Calculated properties

At the mTASK level, Co₆BSnPb in P4/nmm, No. 129 shows a magnetic moment per atom of 1.02 μ_B/atom. According to TASK, Fe5Ga2Sn in I4/mmm has a magnetic moment per atom of 1.58 μ_B/atom. According to WC, MnZnAsO in P4/nmm, No. 129 (spins up-up-down-down) has a magnetic moment per atom of 0.00 μ_B/atom. According to DFT-HSE06, BaSrZrMnO6 in F-43m (spins parallel) has a magnetic moment per atom of 0.30 μ_B/atom.